Computed values

r²SCAN+D4 predicts that BiIrS (space group Pca21) has a crystal density of 12.25 g/cm^3 and an energy above the convex hull of competing phases of 19 meV/atom. In experiments on BiIrS (pyrite type, P213), the density is 12.41 g/cm³ (298 K, ordered, X-ray density).
GGA-PBE gives LaBiCu2S4 (space group Pc) a crystal density of 6.05 g/cm^3, an energy above the convex hull of competing phases of 36 meV/atom and a cohesive energy E_c of 4.10 eV atom⁻¹.
r²SCAN gives Zn2SiO4 (space group I-42d) a magnetic moment of 0.00 Bohr magnetons per atom.
PBE+U predicts that iron(II) molybdate (FeMoO4) (space group #109) has a crystal density of 5.32 g/cm^3. In experiments on FeMoO4 (β (MnMoO4 type, monoclinic), C2/m), the density is 4.368 g/cm³ (X-ray density).
r²SCAN gives WHfY2O8 (space group #82) a computed band gap E_g of 3.49 eV.
r²SCAN predicts that Ba2AlTaO6 (space group Fm-3m) has a crystal density of 7.58 g/cm^3, an energy above the convex hull of competing phases of 0 meV/atom and a cohesive energy E_c of 6.57 eV atom⁻¹.
r²SCAN+rVV10 gives MoOCl (space group #11) a cell volume per atom of 17.1 A^3/atom.
GGA-PBE gives Be2Ir (space group #189) a crystal density of 10.70 g/cm^3, a cohesive energy E_c of 5.23 eV atom⁻¹ and a Fermi-level density of states of 0.22 per eV per atom.
r²SCAN gives LuPt2Ga (space group Cmcm) a magnetic moment of 0.00 Bohr magnetons per atom.
r²SCAN predicts that La3WN5 (space group P63mc) has a magnetic moment of 0.00 Bohr magnetons per atom.
r²SCAN gives perovskite GaYO3 a crystal density of 6.25 g/cm^3, an energy above the convex hull of competing phases of 31 meV/atom and a cohesive energy E_c of 6.10 eV atom⁻¹.
r²SCAN+rVV10 predicts that chalcopyrite cadmium silicon arsenide has a shear modulus of elasticity of 34 GPa and a modulus of elasticity of 89 GPa.